Relaxed structures from a DFT study of interstitial He at the Si core of the basal 90° Shockley partial in SiC (P63mc)

They can include metastable forms and reference structures, such as a clean host or a free molecule. Learned potentials proposed many of the starting structures, and made any amorphous part.

The defect in the dipole's cell (C448HeSi448, charge +2), relaxed in r2SCAN:
897
Lattice="19.5304 -20.1947 -1.4829 17.7455 20.1947 1.5496 0 0 12.3107" pbc="T T T"
C 7.012 -2.978 -0.084
Si 5.334 -2.252 -0.102
C 19.099 -17.97 -0.026
Si 20.902 -17.345 -0.03
C 20.982 -15.452 -0.008
C 15.686 -15.425 -0.007
Si 17.464 -14.8 -0.004
Si 22.777 -14.828 -0.003
C 17.498 -12.908 0.016
C 22.814 -12.922 0.022
Si 15.738 -12.273 0.018
Si 21.042 -12.287 0.021
Si 26.389 -12.319 0.045
C 10.428 -10.414 0.026
C 15.736 -10.396 0.035
C 21.052 -10.391 0.039
C 26.399 -10.399 0.05
Si 13.964 -9.776 0.036
Si 19.273 -9.76 0.041
Si 24.619 -9.753 0.047
C 8.648 -7.949 0.006
Si 10.421 -7.353 0.038
C 31.815 -5.322 0.03
Si 6.936 -4.85 -0.032
Si 28.18 -4.59 0.035
C 33.736 -2.814 0
C 28.168 -2.606 0.004
Si 31.973 -2.158 -0.011
C 13.942 -7.9 0.052
C 19.25 -7.864 0.059
C 24.616 -7.833 0.06
C 29.975 -7.831 0.05
Si 15.697 -7.257 0.06
Si 21.021 -7.234 0.062
Si 26.4 -7.188 0.061
C 10.413 -5.506 0.062
C 15.646 -5.374 0.083
C 20.968 -5.34 0.08
C 26.384 -5.262 0.071
Si 12.139 -4.817 0.084
Si 17.392 -4.727 0.086
Si 22.734 -4.7 0.083
C 12.085 -2.933 0.131
C 17.28 -2.834 0.107
C 22.616 -2.802 0.103
Si 15.481 -2.218 0.12
Si 20.785 -2.189 0.103
Si 26.225 -2.085 0.111
C 15.258 -0.333 0.146
C 20.566 -0.304 0.115
Si 18.76 0.324 0.115
Si 10.321 -2.406 0.156
Si 13.427 0.279 0.195
Si 24.031 0.374 0.165
C 25.828 -0.225 0.273
C 9.898 -0.573 0.452
C 8.31 -0.558 1.1
C 29.607 -0.202 1.337
C 4.437 -2.875 1.449
Si 7.891 -2.39 1.442
C 2.93 -0.318 1.416
Si 4.76 0.293 1.367
Si 31.399 0.387 1.443
C 4.937 2.183 1.431
Si 6.779 2.767 1.438
Si 18.246 -17.331 1.515
C 23.656 -15.472 1.532
C 18.325 -15.442 1.533
Si 14.834 -14.773 1.534
Si 20.111 -14.812 1.535
Si 7.767 -7.346 1.538
C 7.78 -5.493 1.521
C 30.997 -2.765 1.537
Si 2.715 -2.213 1.453
Si 34.67 -2.189 1.533
Si 29.209 -2.071 1.506
C 34.862 -0.292 1.511
Si 36.68 0.334 1.513
C 31.582 2.272 1.513
Si 33.362 2.884 1.521
Si 28.164 3.031 1.525
C 6.82 4.675 1.494
C 28.177 4.87 1.547
Si 29.949 5.457 1.544
Si 10.431 10.43 1.542
C 15.801 12.309 1.532
C 21.1 12.285 1.534
Si 17.586 12.931 1.529
Si 22.872 12.89 1.535
Si 12.245 12.966 1.529
C 17.645 14.825 1.509
C 22.909 14.765 1.512
Si 14.103 15.479 1.507
Si 19.437 15.453 1.503
C 19.554 17.35 1.473
Si 17.813 17.995 1.476
C 14.855 -12.895 1.554
C 20.15 -12.913 1.556
C 25.488 -12.947 1.576
Si 13.092 -12.269 1.555
Si 18.384 -12.282 1.558
Si 23.713 -12.298 1.567
C 13.087 -10.406 1.571
C 18.388 -10.394 1.576
C 23.725 -10.391 1.582
Si 11.314 -9.802 1.567
Si 16.614 -9.763 1.578
Si 21.942 -9.758 1.582
Si 27.292 -9.755 1.592
C 11.303 -7.944 1.577
C 16.589 -7.875 1.596
C 21.927 -7.852 1.598
C 27.297 -7.823 1.597
Si 13.054 -7.295 1.593
Si 18.352 -7.243 1.601
Si 23.705 -7.217 1.602
Si 29.082 -7.184 1.586
C 13.02 -5.423 1.619
C 18.296 -5.354 1.621
C 23.663 -5.314 1.618
C 29.095 -5.247 1.573
Si 9.543 -4.915 1.602
Si 14.753 -4.751 1.627
Si 20.053 -4.715 1.624
Si 25.44 -4.665 1.615
Si 30.927 -4.672 1.564
C 19.937 -2.819 1.645
C 25.333 -2.76 1.633
Si 18.124 -2.201 1.648
Si 23.468 -2.165 1.643
C 10.51 2.084 1.647
C 15.938 2.202 1.646
C 21.24 2.232 1.633
C 26.425 2.397 1.622
Si 12.303 2.768 1.645
Si 17.696 2.839 1.633
Si 22.968 2.891 1.623
C 12.237 4.671 1.602
C 17.614 4.727 1.607
C 22.917 4.768 1.602
Si 8.627 5.284 1.56
Si 14.019 5.33 1.6
Si 19.374 5.369 1.601
Si 24.655 5.445 1.587
C 8.636 7.217 1.554
C 13.992 7.238 1.577
C 19.339 7.26 1.58
C 24.642 7.307 1.577
C 29.953 7.321 1.563
Si 12.204 7.86 1.568
Si 17.557 7.881 1.576
Si 22.866 7.902 1.576
Si 28.18 7.927 1.566
C 12.208 9.775 1.55
C 17.551 9.771 1.556
C 22.856 9.77 1.561
Si 15.777 10.406 1.551
Si 21.088 10.401 1.555
Si 26.397 10.385 1.566
C 9.558 -3.086 1.666
C 14.653 -2.859 1.657
Si 12.868 -2.259 1.679
C 17.922 -0.315 1.661
C 23.18 -0.284 1.673
Si 16.104 0.31 1.677
Si 21.388 0.342 1.654
C 12.579 -0.377 1.761
Si 26.592 0.555 1.835
Si 10.705 0.186 1.891
Si 7.493 0.207 2.747
Si 28.79 0.554 2.805
C 5.62 -0.36 2.877
C 19.1 -17.97 3.05
Si 20.903 -17.345 3.046
Si 6.936 -4.85 3.045
C 7.012 -2.978 2.993
Si 5.334 -2.253 2.975
C 32.186 -0.266 3.016
Si 2.074 0.321 2.963
Si 34.025 0.353 3.046
C 7.685 2.105 2.968
C 2.239 2.213 2.986
C 29.003 2.386 3.048
Si 4.057 2.826 2.978
Si 30.766 2.949 3.049
Si 5.931 5.33 3.034
C 14.977 14.84 3.049
C 20.29 14.809 3.046
Si 22.072 15.424 3.042
Si 16.781 15.464 3.043
C 16.893 17.364 3.02
C 20.982 -15.452 3.07
C 15.684 -15.424 3.072
Si 17.465 -14.798 3.074
Si 22.777 -14.828 3.075
C 17.497 -12.908 3.094
C 22.814 -12.922 3.1
Si 15.737 -12.274 3.095
Si 21.042 -12.287 3.099
Si 26.389 -12.319 3.122
C 10.429 -10.414 3.103
C 15.735 -10.397 3.113
C 21.052 -10.391 3.117
C 26.399 -10.399 3.127
Si 13.964 -9.776 3.113
Si 19.273 -9.76 3.118
Si 24.619 -9.753 3.125
C 8.649 -7.95 3.083
C 13.942 -7.9 3.13
C 19.251 -7.863 3.136
C 24.616 -7.833 3.138
C 29.975 -7.831 3.127
Si 10.421 -7.353 3.116
Si 15.697 -7.257 3.138
Si 21.022 -7.233 3.14
Si 26.399 -7.189 3.139
C 10.413 -5.506 3.139
C 26.383 -5.26 3.148
C 31.814 -5.32 3.107
Si 28.181 -4.6 3.105
C 33.731 -2.81 3.077
C 28.173 -2.626 3.072
Si 31.965 -2.164 3.062
C 34.195 2.239 3.062
Si 9.545 2.691 3.138
Si 25.547 2.999 3.13
C 9.528 4.625 3.117
C 14.936 4.709 3.146
C 20.274 4.74 3.145
C 25.541 4.842 3.131
C 30.808 4.814 3.08
Si 11.32 5.294 3.131
Si 16.707 5.354 3.141
Si 22.023 5.392 3.137
Si 27.3 5.47 3.094
C 11.311 7.218 3.109
C 16.672 7.252 3.118
C 21.995 7.272 3.119
C 27.295 7.324 3.106
Si 9.531 7.86 3.094
Si 14.884 7.871 3.113
Si 20.217 7.888 3.116
Si 25.519 7.919 3.113
C 9.537 9.785 3.082
C 14.883 9.771 3.093
C 20.208 9.77 3.097
C 25.512 9.775 3.106
Si 13.106 10.411 3.086
Si 18.438 10.405 3.092
Si 23.737 10.391 3.098
C 13.128 12.326 3.07
C 18.458 12.3 3.071
C 23.74 12.261 3.079
Si 14.922 12.941 3.067
Si 20.235 12.92 3.069
C 15.646 -5.374 3.161
C 20.971 -5.338 3.159
Si 12.139 -4.817 3.161
Si 17.392 -4.727 3.164
Si 22.738 -4.698 3.164
C 12.085 -2.933 3.208
C 17.279 -2.834 3.186
C 22.626 -2.795 3.191
Si 10.321 -2.406 3.233
Si 15.48 -2.218 3.198
Si 20.789 -2.188 3.187
Si 26.19 -2.121 3.156
C 15.257 -0.334 3.225
C 20.578 -0.301 3.205
Si 18.763 0.325 3.199
Si 23.961 0.383 3.203
C 13.246 2.17 3.197
C 18.604 2.216 3.177
C 23.852 2.272 3.17
Si 15.017 2.818 3.18
Si 20.348 2.858 3.169
C 25.74 -0.228 3.284
Si 13.426 0.279 3.273
C 9.898 -0.573 3.529
C 8.31 -0.558 4.178
Si 4.76 0.293 4.444
C 4.437 -2.875 4.526
Si 7.891 -2.39 4.519
Si 2.715 -2.213 4.53
C 2.93 -0.318 4.493
C 29.46 -0.192 4.467
Si 31.411 0.414 4.545
C 4.937 2.183 4.508
Si 6.779 2.766 4.516
C 19.554 17.35 4.549
C 18.003 19.891 4.529
Si 18.25 -17.33 4.591
C 23.656 -15.472 4.61
C 18.326 -15.441 4.61
Si 14.837 -14.773 4.615
Si 20.112 -14.811 4.612
C 14.853 -12.895 4.632
C 20.15 -12.913 4.634
Si 13.091 -12.268 4.633
Si 18.384 -12.281 4.636
Si 23.713 -12.298 4.644
C 13.087 -10.406 4.647
Si 11.313 -9.802 4.645
Si 7.767 -7.346 4.616
C 7.78 -5.493 4.599
Si 30.93 -4.679 4.643
C 31.007 -2.762 4.616
Si 34.672 -2.188 4.61
Si 29.227 -2.127 4.599
He 27.432 -1.068 4.634
C 34.872 -0.292 4.579
Si 36.685 0.334 4.585
C 31.571 2.285 4.596
Si 33.366 2.89 4.602
Si 28.175 3.007 4.596
C 6.82 4.675 4.571
C 28.173 4.847 4.629
Si 8.627 5.284 4.638
Si 29.946 5.452 4.622
C 8.636 7.217 4.632
C 29.95 7.315 4.642
Si 12.204 7.86 4.646
Si 28.18 7.928 4.644
C 12.208 9.775 4.628
C 17.551 9.772 4.634
C 22.857 9.769 4.639
Si 10.431 10.43 4.62
Si 15.777 10.406 4.628
Si 21.088 10.401 4.633
Si 26.397 10.385 4.644
C 15.801 12.309 4.609
C 21.1 12.285 4.612
Si 17.586 12.931 4.606
Si 22.872 12.89 4.613
Si 12.245 12.965 4.606
C 17.645 14.825 4.585
C 22.909 14.765 4.589
Si 14.102 15.48 4.583
Si 19.437 15.452 4.58
Si 17.812 17.995 4.552
C 25.488 -12.947 4.654
C 18.388 -10.393 4.653
C 23.725 -10.391 4.66
Si 16.614 -9.763 4.655
Si 21.943 -9.757 4.659
Si 27.292 -9.755 4.67
C 11.303 -7.944 4.655
C 16.589 -7.875 4.673
C 21.93 -7.85 4.676
C 27.297 -7.823 4.675
Si 13.054 -7.295 4.67
Si 18.352 -7.243 4.678
Si 23.708 -7.215 4.68
Si 29.083 -7.187 4.664
C 13.02 -5.423 4.696
C 18.297 -5.354 4.699
C 23.67 -5.309 4.697
C 29.097 -5.247 4.652
Si 9.543 -4.915 4.679
Si 14.752 -4.751 4.704
Si 20.053 -4.715 4.702
Si 25.45 -4.659 4.701
C 9.558 -3.086 4.744
C 14.653 -2.859 4.735
C 19.937 -2.82 4.723
C 25.369 -2.74 4.736
Si 18.123 -2.202 4.726
Si 23.491 -2.164 4.735
C 17.922 -0.316 4.741
Si 21.403 0.347 4.749
C 10.51 2.084 4.725
C 15.938 2.202 4.724
C 21.249 2.234 4.715
C 26.42 2.396 4.692
Si 12.303 2.768 4.723
Si 17.697 2.84 4.712
Si 22.973 2.898 4.704
C 12.237 4.671 4.68
C 17.614 4.727 4.685
C 22.92 4.769 4.682
Si 14.019 5.33 4.678
Si 19.375 5.37 4.68
Si 24.657 5.443 4.67
C 13.992 7.238 4.654
C 19.34 7.26 4.658
C 24.643 7.305 4.656
Si 17.557 7.881 4.654
Si 22.866 7.902 4.655
Si 12.867 -2.26 4.757
C 12.578 -0.377 4.839
C 23.231 -0.271 4.778
Si 16.104 0.31 4.755
Si 26.272 0.62 4.793
Si 10.704 0.186 4.969
Si 7.493 0.207 5.825
C 5.619 -0.359 5.955
Si 2.075 0.321 6.04
C 7.685 2.105 6.045
C 19.102 -17.97 6.127
Si 20.904 -17.345 6.124
C 20.983 -15.451 6.147
C 15.689 -15.423 6.149
Si 6.936 -4.85 6.123
C 7.012 -2.978 6.071
Si 5.334 -2.253 6.053
Si 31.977 -2.163 6.149
C 32.225 -0.263 6.081
Si 34.045 0.352 6.113
Si 29.083 0.583 6.058
C 2.239 2.213 6.063
C 34.201 2.24 6.137
Si 4.057 2.826 6.056
Si 30.786 2.961 6.149
Si 5.931 5.33 6.112
C 13.128 12.326 6.148
C 18.458 12.3 6.148
Si 14.922 12.941 6.144
Si 20.235 12.92 6.146
C 14.977 14.841 6.125
C 20.29 14.808 6.123
Si 22.072 15.424 6.119
Si 16.782 15.464 6.121
C 16.893 17.364 6.096
Si 17.467 -14.798 6.152
Si 22.778 -14.828 6.153
C 17.499 -12.907 6.171
C 22.814 -12.922 6.178
Si 15.738 -12.273 6.174
Si 21.043 -12.287 6.177
Si 26.389 -12.319 6.2
C 10.429 -10.413 6.181
C 15.736 -10.396 6.19
C 21.052 -10.39 6.194
C 26.399 -10.399 6.205
Si 13.964 -9.776 6.19
Si 19.273 -9.76 6.196
Si 24.62 -9.753 6.202
C 8.648 -7.949 6.161
C 13.942 -7.9 6.207
C 19.252 -7.863 6.214
C 24.617 -7.833 6.216
C 29.975 -7.831 6.206
Si 10.421 -7.353 6.193
Si 15.697 -7.257 6.215
Si 21.023 -7.233 6.218
Si 26.401 -7.191 6.218
C 10.413 -5.506 6.217
C 15.646 -5.375 6.238
C 20.972 -5.338 6.237
C 26.39 -5.262 6.23
C 31.816 -5.321 6.185
Si 12.139 -4.817 6.239
Si 17.392 -4.728 6.242
Si 22.739 -4.698 6.241
Si 28.194 -4.615 6.201
C 33.737 -2.812 6.156
C 28.205 -2.654 6.181
C 28.984 2.38 6.152
Si 9.545 2.691 6.216
Si 20.351 2.859 6.249
C 9.528 4.625 6.195
C 14.935 4.71 6.223
C 20.276 4.74 6.223
C 25.549 4.837 6.21
C 30.803 4.816 6.163
Si 11.32 5.294 6.209
Si 16.707 5.355 6.218
Si 22.024 5.391 6.219
Si 27.303 5.474 6.177
C 11.311 7.218 6.187
C 16.672 7.252 6.196
C 21.996 7.271 6.197
C 27.296 7.327 6.181
Si 9.531 7.86 6.171
Si 14.884 7.871 6.19
Si 20.217 7.888 6.194
Si 25.519 7.92 6.19
C 9.537 9.785 6.159
C 14.883 9.771 6.17
C 20.208 9.769 6.175
C 25.512 9.775 6.184
Si 13.106 10.411 6.164
Si 18.438 10.405 6.169
Si 23.737 10.391 6.176
C 23.74 12.261 6.157
C 12.084 -2.933 6.286
C 17.279 -2.835 6.264
C 22.628 -2.798 6.266
Si 10.32 -2.406 6.311
Si 15.48 -2.219 6.276
Si 20.792 -2.19 6.264
Si 26.279 -2.129 6.286
C 15.256 -0.334 6.303
C 20.583 -0.303 6.283
Si 18.765 0.325 6.277
Si 24.027 0.418 6.318
C 13.246 2.17 6.274
C 18.607 2.216 6.254
C 23.872 2.282 6.254
Si 15.017 2.818 6.258
Si 25.569 2.996 6.273
C 26.091 -0.202 6.396
Si 13.426 0.279 6.351
C 9.897 -0.573 6.607
C 8.31 -0.558 7.256
Si 4.76 0.293 7.522
C 4.437 -2.874 7.604
Si 7.891 -2.39 7.597
Si 2.715 -2.213 7.608
C 2.929 -0.318 7.57
C 29.665 -0.218 7.555
Si 31.47 0.392 7.638
C 4.937 2.184 7.586
Si 6.779 2.767 7.593
C 6.82 4.675 7.649
C 19.554 17.35 7.627
Si 17.813 17.995 7.63
C 18.004 19.891 7.605
Si 18.252 -17.33 7.67
C 23.656 -15.472 7.687
C 18.328 -15.44 7.687
Si 14.838 -14.769 7.693
Si 20.113 -14.811 7.69
C 14.857 -12.892 7.71
C 20.151 -12.913 7.711
C 25.488 -12.947 7.732
Si 13.094 -12.265 7.712
Si 18.385 -12.281 7.714
Si 23.713 -12.298 7.722
C 13.088 -10.404 7.726
C 18.389 -10.393 7.731
C 23.725 -10.39 7.737
Si 11.314 -9.802 7.723
Si 16.614 -9.763 7.733
Si 21.943 -9.756 7.737
Si 27.292 -9.755 7.748
C 11.302 -7.943 7.733
Si 7.767 -7.346 7.693
Si 13.054 -7.295 7.748
Si 29.085 -7.188 7.748
C 7.78 -5.493 7.676
C 29.102 -5.253 7.74
Si 30.935 -4.678 7.726
C 31.013 -2.771 7.7
Si 34.676 -2.189 7.69
Si 29.23 -2.098 7.685
C 34.877 -0.292 7.657
Si 36.689 0.334 7.663
C 31.589 2.277 7.675
Si 33.374 2.89 7.683
Si 28.163 3.041 7.726
C 28.18 4.874 7.707
Si 8.627 5.284 7.716
Si 29.95 5.462 7.71
C 8.636 7.217 7.709
C 13.992 7.238 7.732
C 19.339 7.26 7.736
C 24.644 7.305 7.732
C 29.954 7.323 7.721
Si 12.204 7.86 7.724
Si 17.557 7.881 7.731
Si 22.867 7.902 7.733
Si 28.18 7.929 7.723
C 12.208 9.775 7.705
C 17.551 9.772 7.711
C 22.857 9.769 7.717
Si 10.431 10.43 7.698
Si 15.777 10.406 7.706
Si 21.088 10.401 7.71
Si 26.397 10.386 7.722
C 15.801 12.309 7.686
C 21.1 12.285 7.689
Si 17.586 12.931 7.683
Si 22.872 12.89 7.69
Si 12.245 12.964 7.684
C 17.645 14.825 7.663
C 22.909 14.765 7.667
Si 14.105 15.479 7.662
Si 19.437 15.452 7.657
C 16.589 -7.875 7.751
C 21.93 -7.85 7.754
C 27.298 -7.823 7.754
Si 18.352 -7.243 7.756
Si 23.708 -7.215 7.758
C 13.02 -5.423 7.774
C 18.297 -5.355 7.776
C 23.671 -5.308 7.774
Si 9.543 -4.915 7.757
Si 14.752 -4.751 7.782
Si 20.054 -4.716 7.779
Si 25.451 -4.656 7.777
C 9.558 -3.086 7.821
C 14.652 -2.859 7.812
C 19.937 -2.821 7.799
C 25.369 -2.739 7.805
Si 12.867 -2.26 7.834
Si 18.124 -2.203 7.803
Si 23.5 -2.169 7.804
C 17.923 -0.317 7.816
C 23.275 -0.28 7.842
Si 16.104 0.309 7.832
Si 21.426 0.346 7.814
C 10.51 2.084 7.803
C 15.939 2.202 7.801
C 21.254 2.232 7.79
C 26.435 2.399 7.8
Si 12.303 2.768 7.8
Si 17.697 2.84 7.789
Si 22.98 2.892 7.802
C 12.237 4.671 7.757
C 17.615 4.727 7.762
C 22.922 4.767 7.76
Si 14.019 5.33 7.756
Si 19.375 5.369 7.758
Si 24.66 5.443 7.754
C 12.578 -0.378 7.916
Si 10.704 0.186 8.046
Si 26.674 0.57 8.062
Si 7.493 0.207 8.903
C 5.619 -0.359 9.033
Si 28.854 0.562 9.034
C 7.012 -2.978 9.149
Si 5.334 -2.253 9.13
Si 2.075 0.321 9.119
C 7.685 2.105 9.123
C 2.24 2.213 9.141
Si 4.057 2.826 9.134
C 19.103 -17.97 9.206
Si 20.904 -17.345 9.203
C 20.983 -15.451 9.225
C 15.69 -15.424 9.227
Si 17.466 -14.799 9.23
Si 22.777 -14.828 9.23
C 17.499 -12.907 9.249
C 8.648 -7.949 9.238
Si 6.935 -4.85 9.2
C 33.742 -2.816 9.235
C 28.179 -2.605 9.244
Si 31.981 -2.163 9.229
C 32.257 -0.27 9.173
Si 34.055 0.35 9.2
C 34.208 2.239 9.217
C 29.02 2.404 9.223
Si 30.779 2.956 9.226
C 30.815 4.821 9.239
Si 5.931 5.33 9.189
Si 9.531 7.86 9.249
C 9.538 9.785 9.238
C 14.883 9.771 9.248
Si 13.106 10.411 9.242
Si 18.438 10.405 9.247
C 13.128 12.326 9.226
C 18.458 12.3 9.226
C 23.74 12.262 9.234
Si 14.923 12.94 9.222
Si 20.235 12.92 9.224
C 14.978 14.839 9.204
C 20.29 14.809 9.201
Si 22.071 15.424 9.197
Si 16.783 15.463 9.199
C 16.896 17.363 9.174
C 22.814 -12.922 9.255
Si 15.739 -12.272 9.252
Si 21.043 -12.287 9.254
Si 26.389 -12.319 9.278
C 10.429 -10.413 9.259
C 15.736 -10.395 9.268
C 21.052 -10.391 9.272
C 26.399 -10.399 9.283
Si 13.964 -9.775 9.269
Si 19.273 -9.76 9.274
Si 24.62 -9.753 9.28
C 13.942 -7.899 9.285
C 19.252 -7.863 9.292
C 24.617 -7.832 9.293
C 29.976 -7.833 9.286
Si 10.421 -7.353 9.271
Si 15.697 -7.257 9.293
Si 21.023 -7.233 9.296
Si 26.401 -7.187 9.295
C 10.413 -5.506 9.295
C 15.645 -5.375 9.316
C 20.971 -5.338 9.313
C 26.387 -5.258 9.307
C 31.818 -5.323 9.266
Si 12.139 -4.817 9.317
Si 17.392 -4.728 9.319
Si 22.739 -4.697 9.318
Si 28.185 -4.593 9.273
C 17.278 -2.835 9.34
C 22.63 -2.796 9.337
Si 20.795 -2.19 9.337
C 20.594 -0.303 9.349
Si 18.771 0.325 9.348
C 18.607 2.216 9.33
C 23.868 2.263 9.336
Si 9.544 2.691 9.294
Si 15.017 2.818 9.335
Si 20.352 2.856 9.327
Si 25.563 2.985 9.337
C 9.528 4.625 9.273
C 14.935 4.71 9.3
C 20.276 4.739 9.299
C 25.545 4.838 9.291
Si 11.32 5.294 9.287
Si 16.707 5.354 9.296
Si 22.025 5.39 9.297
Si 27.298 5.479 9.257
C 11.311 7.218 9.264
C 16.671 7.252 9.273
C 21.996 7.271 9.274
C 27.295 7.331 9.259
Si 14.884 7.871 9.268
Si 20.217 7.888 9.271
Si 25.519 7.922 9.269
C 20.208 9.769 9.252
C 25.511 9.777 9.261
Si 23.737 10.392 9.253
C 12.085 -2.933 9.364
Si 10.321 -2.406 9.389
Si 15.48 -2.219 9.353
Si 26.236 -2.082 9.357
C 15.256 -0.334 9.379
Si 13.426 0.279 9.428
Si 24.06 0.376 9.415
C 13.245 2.17 9.352
C 25.852 -0.222 9.509
C 9.897 -0.573 9.684
C 8.31 -0.558 10.333
C 2.928 -0.318 10.649
C 29.634 -0.199 10.578
Si 4.76 0.293 10.6
Si 18.248 -17.331 10.748
C 4.437 -2.874 10.682
Si 7.891 -2.39 10.675
Si 2.714 -2.213 10.686
Si 29.216 -2.061 10.749
C 34.883 -0.293 10.742
Si 36.689 0.334 10.744
Si 31.424 0.386 10.691
C 4.937 2.183 10.664
C 31.591 2.274 10.749
Si 6.778 2.766 10.671
C 6.819 4.675 10.727
C 17.646 14.824 10.741
C 22.909 14.766 10.745
Si 14.106 15.478 10.741
Si 19.437 15.452 10.735
C 19.555 17.35 10.705
Si 17.814 17.995 10.708
C 18.004 19.892 10.684
C 23.656 -15.472 10.765
C 18.327 -15.441 10.766
Si 14.836 -14.773 10.768
Si 20.112 -14.811 10.768
C 14.856 -12.893 10.787
C 20.151 -12.913 10.789
C 25.488 -12.947 10.809
Si 13.093 -12.266 10.789
Si 18.384 -12.281 10.791
Si 23.713 -12.298 10.8
C 13.088 -10.404 10.804
C 18.388 -10.394 10.809
C 23.725 -10.39 10.815
Si 11.314 -9.802 10.801
Si 16.614 -9.763 10.811
Si 21.943 -9.757 10.815
Si 27.292 -9.755 10.825
C 11.302 -7.944 10.811
C 16.589 -7.875 10.829
C 21.929 -7.851 10.831
C 27.298 -7.823 10.83
Si 7.767 -7.346 10.771
Si 13.054 -7.295 10.826
Si 18.352 -7.243 10.833
Si 23.707 -7.215 10.835
Si 29.082 -7.183 10.822
C 7.78 -5.493 10.754
C 29.096 -5.241 10.811
Si 9.543 -4.915 10.835
Si 30.929 -4.67 10.801
C 31.002 -2.764 10.773
Si 34.677 -2.189 10.768
Si 33.368 2.886 10.759
Si 28.167 3.032 10.777
C 12.237 4.671 10.835
C 17.614 4.727 10.838
C 22.919 4.765 10.837
C 28.178 4.873 10.783
Si 8.627 5.284 10.793
Si 14.019 5.33 10.833
Si 19.374 5.369 10.834
Si 24.657 5.443 10.827
Si 29.95 5.459 10.782
C 8.636 7.217 10.787
C 13.992 7.238 10.81
C 19.339 7.26 10.813
C 24.642 7.307 10.81
C 29.954 7.323 10.797
Si 12.204 7.86 10.801
Si 17.557 7.881 10.809
Si 22.866 7.902 10.81
Si 28.181 7.929 10.8
C 12.208 9.775 10.783
C 17.551 9.771 10.789
C 22.856 9.77 10.794
Si 10.432 10.429 10.777
Si 15.777 10.406 10.784
Si 21.088 10.401 10.788
Si 26.397 10.386 10.799
C 15.801 12.309 10.764
C 21.1 12.286 10.767
Si 17.586 12.931 10.761
Si 22.872 12.891 10.768
Si 12.246 12.965 10.764
C 13.02 -5.423 10.852
C 18.296 -5.355 10.853
C 23.667 -5.311 10.851
Si 14.752 -4.751 10.86
Si 20.053 -4.716 10.856
Si 25.446 -4.654 10.854
C 9.558 -3.086 10.899
C 14.653 -2.859 10.89
C 19.936 -2.821 10.873
C 25.354 -2.748 10.883
Si 12.867 -2.26 10.912
Si 18.124 -2.202 10.878
Si 23.486 -2.161 10.884
C 17.923 -0.316 10.888
C 23.221 -0.279 10.925
Si 16.104 0.31 10.907
Si 21.415 0.342 10.897
C 10.51 2.084 10.88
C 15.938 2.202 10.877
C 21.247 2.231 10.868
C 26.432 2.392 10.867
Si 12.303 2.768 10.878
Si 17.696 2.839 10.865
Si 22.978 2.885 10.868
C 12.578 -0.377 10.994
Si 10.705 0.186 11.124
Si 26.625 0.548 11.102
Si 7.493 0.207 11.981
C 5.619 -0.359 12.11
Si 28.83 0.548 12.065
C 32.234 -0.267 12.241
Si 2.073 0.321 12.198
C 7.685 2.105 12.201
C 2.239 2.213 12.22
Si 4.056 2.826 12.212
Si 34.038 0.349 12.273
C 34.204 2.238 12.294
C 29.008 2.394 12.289
Si 30.77 2.948 12.291
C 30.811 4.816 12.314
Si 5.93 5.33 12.267
Si 27.297 5.476 12.329
C 11.311 7.218 12.342
C 27.294 7.33 12.337
Si 9.531 7.86 12.327
Si 14.884 7.871 12.346
Si 20.217 7.888 12.349
Si 25.518 7.922 12.345
C 9.537 9.784 12.315
C 14.883 9.771 12.326
C 20.207 9.77 12.33
C 25.511 9.777 12.339
Si 13.106 10.411 12.32
Si 18.437 10.405 12.325
Si 23.737 10.392 12.331
C 13.129 12.325 12.304
C 18.458 12.3 12.304
C 23.74 12.262 12.312
Si 14.923 12.94 12.301
Si 20.235 12.92 12.302
C 14.979 14.838 12.283
C 20.29 14.809 12.279
Si 22.071 15.424 12.275
Si 16.783 15.463 12.277
C 16.897 17.362 12.253
C 13.246 2.17 12.429
C 18.602 2.216 12.407
C 23.862 2.264 12.411
Si 9.545 2.691 12.371
Si 15.017 2.818 12.412
Si 20.346 2.857 12.4
Si 25.559 2.982 12.393
C 9.528 4.625 12.35
C 14.936 4.709 12.378
C 20.273 4.74 12.377
C 25.543 4.838 12.365
Si 11.32 5.294 12.364
Si 16.707 5.354 12.373
Si 22.023 5.391 12.37
C 16.672 7.252 12.351
C 21.995 7.272 12.351
C 18.002 19.892 13.766
